a single Co adatom on Pt(111) with a quarter monolayer of N by GGA-PBEsol (remark: not checked against measurements; the added element's arrangement is assumed) → hopping diffusion barrier E_hop along the lowest-barrier direction 0.404 eV
isolated Zn adatom on Au(111) by r²SCAN+rVV10 (remark: this method missed its lab check on barriers) → hopping diffusion barrier E_hop along the lowest-barrier direction 0.099 eV, barrier for replacement of a surface-layer atom by the adatom (exchange process) 0.560 eV
single Ga atom adsorbed on 4H-SiC(0001) whose top-layer Si atoms each carry one H by r²SCAN+rVV10 (remark: this method missed its lab check on barriers; may depend on the cell and k-mesh) → hopping diffusion barrier E_hop along the lowest-barrier direction 0.033 eV
one Pb atom adsorbed on bare NiSi(010) (Pnma, b < a and b < c) by RPBE (remark: the same calculation in r2SCAN+rVV10 missed its lab check on barriers; the thin slab distorts; the surface is metastable, as it has a lower form) → hopping diffusion barrier E_hop along the lowest-barrier direction 0.444 eV
isolated Mg adatom on W(100) by r²SCAN+rVV10 (remark: this method missed its lab check on barriers; the slab's magnetism may be an artefact) → hopping diffusion barrier E_hop along the lowest-barrier direction 0.532 eV
single adsorbed titanium atom on (111)-oriented iridium strained 3% in biaxial tension by RPBE (remark: not checked against measurements) → hopping diffusion barrier E_hop along the lowest-barrier direction 0.420 eV
single adsorbed Cr atom on θ-TaN(0001) bearing a full NH layer at the next N positions by rev-vdW-DF2 (remark: the same calculation in r2SCAN+rVV10 missed its lab check on barriers; an idealized termination) → hopping diffusion barrier E_hop along the lowest-barrier direction 1.285 eV
isolated Cr adatom on Cu(111) by r²SCAN+rVV10 (remark: this method missed its lab check on barriers) → hopping diffusion barrier E_hop along the lowest-barrier direction 0.026 eV
isolated Sb adatom on Ta(110) by RPBE (remark: the same calculation in r2SCAN+rVV10 missed its lab check on barriers) → hopping diffusion barrier E_hop along the lowest-barrier direction 0.435 eV
single cobalt adatom on Ru(0001) whose surface layer is a quarter Ag by GGA-PBEsol (remark: not checked against measurements; the added element's arrangement is assumed) → hopping diffusion barrier E_hop along the lowest-barrier direction 1.219 eV
W/Ti(0001) (single adatom, 1.5% biaxial compression) by r²SCAN+rVV10 (remark: not checked against measurements; functionals disagree on its spin) → hopping diffusion barrier E_hop along the lowest-barrier direction 0.056 eV
a single Y adatom on monolayer 1T-SnS2 by GGA-PBEsol (remark: the same calculation in r2SCAN+rVV10 missed its lab check on barriers) → hopping diffusion barrier E_hop along the lowest-barrier direction 1.033 eV